Simulation summary

At the binary-encounter-Bethe (BEB) theory on G0W0 levels//ωB97X-D3(BJ) level, gaseous SeMe(SMe) (name: (methanethiolato)(methyl)selenium) (remark: not checked against measurements) shows a total electron-impact ionization cross section at 70 eV of 15.1 Å², a total electron-impact ionization cross section at 100 eV of 14.2 Å², a total electron-impact ionization cross section at 200 eV of 10.7 Å², a total electron-impact ionization cross section at 500 eV of 6.00 Å² and a total electron-impact ionization cross section at 1000 eV of 3.57 Å².
At the r2SCAN level, diffusion of the N self-interstitial along the Σ13 (510)[001] symmetric tilt grain boundary in rock-salt TiN (remark: not checked against measurements) shows a segregation energy from the same defect in bulk TiN (negative if bound) of -4.88 eV.
At the r2SCAN on HSE06 geometries level, a complex of a substitutional nitrogen dopant and a substitutional carbon dopant in Ge (at the measured lattice, charge -2, spin 1/2, about C1 symmetry, nucleus: Ge with 3 Ge at 2.49 to 2.54 Å, 3.22 Å from the atom with the most spin) (remark: probably depends on the cell's size) shows a net spin on the atom (in its Voronoi cell) of 0.127 electrons.
According to LAK on r2SCAN geometries, an O atom (bonded to 3 In; 3.53 Å from the defect) at interstitial H (charge -1; as H on metal; nearest metals In at 1.9 Å, In at 2.0 Å, In at 2.8 Å, In at 3.0 Å and In at 3.3 Å) in non-crystalline In2O3 (remark: such values missed their lab check; a learned potential made the glass; usually not the lowest form at this charge) has a quadrupole coupling C_Q of ¹⁷O of 4.64 MHz.